First-principles data

DFT-PBEsol predicts that Fr2AsOCl5 (space group I4mm) has a computed band gap of 1.02 eV.
HSE12s predicts that MgCdPbZnSe4 (space group I-4) (+2% strain along the [110] axis, no transverse cell relaxation) has a computed band gap of 1.92 eV.
evGW0@r2SCAN gives zinc-blende AlAs (space group F-43m) a computed band gap of 2.26 eV. In the lab, it shows a band gap of 2.13 eV (zincblende, 300 K, indirect).
DFT-HSE06 predicts that YScC (space group P2/m) has a computed band gap of 0.00 eV.